Simulation summary

Crystal	Theory	Result
Im3̄m Na (111) on top of Pnma Ni₃B (010)	r2SCAN+rVV10	work per unit area to separate the interface into two free surfaces 1.70 J m-2; shortest interatomic distance across the interface 2.62 Å; contact potential difference -1.72 eV
Cu(001) on In2O3(0001) (corundum structure)	r2SCAN+rVV10	film–substrate separation 1.37 Å
R3̄m NaRhO₂ (0001)/I4̄2d CuInS₂ (101) heterointerface	r2SCAN+rVV10 with HSE06 band edges	VBO (NaRhO₂ − CuInS₂) -0.373 eV; CBO (NaRhO₂ − CuInS₂) 1.69 eV
interface of Cd₀.₅₆₂₅Zn₀.₄₃₇₅Se with Mg₀.₃₁₂₅Cd₀.₆₈₇₅S, (001) orientation, at the in-plane lattice constant of Zn₀.₆₂₅Cd₀.₃₇₅Se	HSE06 with spin–orbit coupling	CBO (Mg0.3125Cd0.6875S − Cd0.5625Zn0.4375Se) 0.197 eV; VBO (Cd0.5625Zn0.4375Se − Mg0.3125Cd0.6875S) 0.821 eV; calculated band gap Eg of Cd0.5625Zn0.4375Se 1.67 eV; calculated band gap Eg of Mg0.3125Cd0.6875S 2.69 eV